Pb<sub>3</sub>I<sub>5</sub>Cl, sheet by DFT (PBEsol) (remark: doubtful) => ionization potential (IP) 6.38 eV
HfSiC<sub>2</sub> (R3m, No. 160), (11-20) slab, film 9.9 angstroms in thickness by HSE06@PBE => ionization potential (IP) 4.14 eV
tetragonal HfO<sub>2</sub>, (100) slab, film 8.8 angstroms in thickness by PBE+rVV10L => ionization potential (IP) 5.06 eV
skippenite (Bi<sub>2</sub>Se<sub>2</sub>Te) (R-3m, No. 166), sheet, 1L by PBE+D3(BJ) => ionization potential (IP) 5.90 eV
sinoite (Si<sub>2</sub>N<sub>2</sub>O), (010) slab, film 11.0 angstroms in thickness by PBE+D3(BJ) => ionization potential (IP) 6.57 eV
Cu<sub>2</sub>GeSe<sub>3</sub> (Cc, No. 9), (010) slab, film 11.8 angstroms in thickness by r2SCAN meta-GGA => ionization potential (IP) 5.04 eV
ordered Hg<sub>0.5</sub>Zn<sub>0.5</sub>Te (R3m, No. 160), (11-20) slab, film 8.9 angstroms in thickness by DFT (PBEsol) => ionization potential (IP) 5.08 eV
ordered Sc<sub>0.5</sub>Al<sub>0.5</sub>N (R3m, No. 160), (11-20) slab, film 6.6 angstroms in thickness by DFT (PBE) => ionization potential (IP) 4.29 eV
ordered Hf<sub>0.5</sub>Ti<sub>0.5</sub>O<sub>2</sub> (P2<sub>1</sub>2<sub>1</sub>2, No. 18), (010) slab, film 10.1 angstroms in thickness by TPSS => ionization potential (IP) 6.75 eV
BaAu2PbO4 (C2/m), (010) surface, 9.5 Å film by r2SCAN meta-GGA => ionization potential (IP) 4.83 eV
ordered In<sub>0.5</sub>Ga<sub>0.5</sub>N (P3m1, No. 156), (11-20) slab, film 6.7 angstroms in thickness by PBE+D4 => ionization potential (IP) 5.44 eV
B<sub>2</sub>CSe (R3m, No. 160), sheet, thickness of 4 layers by rev-vdW-DF2 (remark: doubtful) => ionization potential (IP) 3.88 eV
ThCl<sub>4</sub> (I4<sub>1</sub>/amd, No. 141), (110) slab, film 11.9 angstroms in thickness by r2SCAN meta-GGA => ionization potential (IP) 8.53 eV
Ba2OS (P3m1), (11-20) surface, 9.2 Å film by DFT (PBE) => ionization potential (IP) 3.89 eV
ordered Cd<sub>0.5</sub>Hg<sub>0.5</sub>S (Pmn2<sub>1</sub>, No. 31), (100) slab, film 6.2 angstroms in thickness by DFT (PBEsol) => ionization potential (IP) 5.95 eV
strontium molybdenum ruthenium oxide (Sr₂MoRuO₆) (I4/m, no. 87), (100) facet, 8.4 Å slab by DFT (PBE) => ionization potential (IP) 4.01 eV